First-principles data

Formula; Symmetry; System; Functional; Remark; Result
Bi2S3; Pccn; ε_biax = +0.8% in the (001) plane; DFT (r2SCAN); doubtful; directionally averaged hole effective mass (harmonic mean) 0.563 m_e
RbGeCl3; R-3; -; DFT (r2SCAN); -; directionally averaged hole effective mass (harmonic mean) 4.578 m_e
LaAlP2O6; R-3m; fixed LaAlB2O6 cell; DFT (PBEsol); doubtful; directionally averaged hole effective mass (harmonic mean) 1.831 m_e
MgGa2SnO6; P-3m1; -; TASK; -; "directionally averaged hole effective mass (harmonic mean) 1.663 m_e; median optical transition energy E_med 11.90 eV"
Mg2Cd4Se2S3Te; Cm; sheared by +5.4% between the [100] and [010] axes; DFT (r2SCAN); -; "directionally averaged hole effective mass (harmonic mean) 0.454 m_e; E_strain 4.797 meV per atom; shearing stress 1.044 GPa"
BaNa2HfSe4; I-42m; -; DFT (LDA); -; directionally averaged hole effective mass (harmonic mean) 0.898 m_e
TeO2; C2/c; -; r²SCAN+rVV10; -; directionally averaged hole effective mass (harmonic mean) 0.965 m_e
TlIF6; R-3m; -; DFT (PBEsol); -; "directionally averaged hole effective mass (harmonic mean) 4.148 m_e; median optical transition energy E_med 7.599 eV"
CTe2; P42/mnm; -; PBEsol+D3; doubtful; directionally averaged hole effective mass (harmonic mean) 0.824 m_e
BaSrCl4; P4/mmm; ε_biax = +1.6% in the (110) plane; DFT (PBEsol); -; "directionally averaged hole effective mass (harmonic mean) 1.059 m_e; E_strain 3.190 meV per atom; average in-plane stress (σxx + σyy)/2 (tensile > 0) 1.095 GPa"
scheelite-type YVO4; I41/a; -; DFT (PBEsol); -; directionally averaged hole effective mass (harmonic mean) 2.104 m_e
Cd3ZnS2Te2; Pmm2; -; DFT (PBEsol); -; "directionally averaged hole effective mass (harmonic mean) 0.167 m_e; Voigt–Reuss–Hill shear modulus 17.20 GPa; modulus of elasticity (Hill average) 46.53 GPa; isotropic Poisson ratio (VRH) 0.353; polycrystalline longitudinal sound velocity 3.737 km s⁻¹"